Computed values

r2SCAN + spin-orbit coupling run on Cu2Mg2Ba3P4 [P-3m1, No. 164], electrons as charge carriers (remark: The undoped crystal's own electrons and holes change the coefficient by 10 μV/K or more up to 10¹⁸ per cm³ at 300 K, up to 10¹⁹ at 600 K and up to 10²⁰ at 900 K, and the second set's often at heavier doping and lower temperature too. Those values, of which some even have their sign reversed, hang on the gap, and on giving electrons and holes the same relaxation time. r2SCAN usually makes a gap too narrow. HSE06 gives these bands a gap of 0.72 eV) finished: Seebeck coefficient at 900 K and a carrier concentration of 1e+19 cm⁻³ = 8 μV/K
HSE06 + spin-orbit coupling run on Re2BiO6 [C2/c, No. 15], electrons as charge carriers finished: Seebeck coefficient at 900 K and a carrier concentration of 1e+21 cm⁻³ = -2 μV/K
HSE06 + spin-orbit coupling run on MoNa5O4N [Cmcm, No. 63], p-type transport (remark: The holes are so heavy that they may hop rather than move in bands, which the calculation assumes) finished: Seebeck coefficient at 900 K and a carrier concentration of 1e+18 cm⁻³ = 924 μV/K, Seebeck coefficient at 900 K and a carrier concentration of 1e+19 cm⁻³ = 726 μV/K, Seebeck coefficient at 900 K and a carrier concentration of 1e+20 cm⁻³ = 528 μV/K, Seebeck coefficient at 900 K and a carrier concentration of 1e+21 cm⁻³ = 330 μV/K
r2SCAN + spin-orbit coupling run on Li2B6O9F2 [Cc, No. 9], electrons as charge carriers finished: Seebeck coefficient at 900 K and a carrier concentration of 1e+21 cm⁻³ = -45 μV/K
HSE06 + spin-orbit coupling run on 6H-cadmium(II) iodide [P3m1, No. 156], p-type transport finished: Seebeck coefficient at 900 K and a carrier concentration of 1e+18 cm⁻³ = 757 μV/K, Seebeck coefficient at 900 K and a carrier concentration of 1e+19 cm⁻³ = 559 μV/K, Seebeck coefficient at 900 K and a carrier concentration of 1e+20 cm⁻³ = 364 μV/K, Seebeck coefficient at 900 K and a carrier concentration of 1e+21 cm⁻³ = 182 μV/K
HSE06 + spin-orbit coupling run on Ti2Pt2GaSb [I-42d], electrons finished: Seebeck coefficient at 900 K and a carrier concentration of 1e+18 cm⁻³ = -759 μV/K, Seebeck coefficient at 900 K and a carrier concentration of 1e+19 cm⁻³ = -598 μV/K, Seebeck coefficient at 900 K and a carrier concentration of 1e+20 cm⁻³ = -401 μV/K, Seebeck coefficient at 900 K and a carrier concentration of 1e+21 cm⁻³ = -209 μV/K
HSE06 + spin-orbit coupling run on SnCdCu2Te2S2 [Fmm2, No. 42], p-type transport finished: Seebeck coefficient at 900 K and a carrier concentration of 1e+18 cm⁻³ = -7 μV/K, Seebeck coefficient at 900 K and a carrier concentration of 1e+19 cm⁻³ = 404 μV/K, Seebeck coefficient at 900 K and a carrier concentration of 1e+20 cm⁻³ = 266 μV/K, Seebeck coefficient at 900 K and a carrier concentration of 1e+21 cm⁻³ = 125 μV/K
HSE06 + spin-orbit coupling run on tantalum nickel sulfide [Cmcm, No. 63], electrons as charge carriers finished: Seebeck coefficient at 900 K and a carrier concentration of 1e+18 cm⁻³ = 15 μV/K
HSE06 + spin-orbit coupling run on Cu2AuSbS4 [I-42m], holes finished: Seebeck coefficient at 900 K and a carrier concentration of 1e+18 cm⁻³ = -71 μV/K, Seebeck coefficient at 900 K and a carrier concentration of 1e+19 cm⁻³ = 177 μV/K, Seebeck coefficient at 900 K and a carrier concentration of 1e+20 cm⁻³ = 310 μV/K, Seebeck coefficient at 900 K and a carrier concentration of 1e+21 cm⁻³ = 150 μV/K
r2SCAN + spin-orbit coupling run on Pb3Li8 [R-3m, No. 166], p-type transport (remark: The undoped crystal's own electrons and holes change the coefficient by 10 μV/K or more up to 10²⁰ per cm³ at 300 K, up to 10²¹ at 600 K and up to 10²¹ at 900 K, and the second set's often at heavier doping and lower temperature too. Those values hang on the overlap, and on giving electrons and holes the same relaxation time. r2SCAN can close a real gap. HSE06 gives these bands no gap) finished: Seebeck coefficient at 900 K and a carrier concentration of 1e+21 cm⁻³ = 5 μV/K
r2SCAN + spin-orbit coupling run on TlBe2F5 [C2/c], electrons finished: Seebeck coefficient at 900 K and a carrier concentration of 1e+21 cm⁻³ = -72 μV/K
r2SCAN + spin-orbit coupling run on SnLaBa2S5 [Cmc21, No. 36], p-type transport (remark: The undoped crystal's own electrons and holes change the coefficient by 10 μV/K or more up to 10²¹ per cm³ at 300 K, up to 10²¹ at 600 K and up to 10²¹ at 900 K, and the second set's often at heavier doping and lower temperature too. Those values, of which some even have their sign reversed, hang on the overlap, and on giving electrons and holes the same relaxation time. r2SCAN can close a real gap. HSE06 gives these bands no gap) finished: Seebeck coefficient at 900 K and a carrier concentration of 1e+19 cm⁻³ = 6 μV/K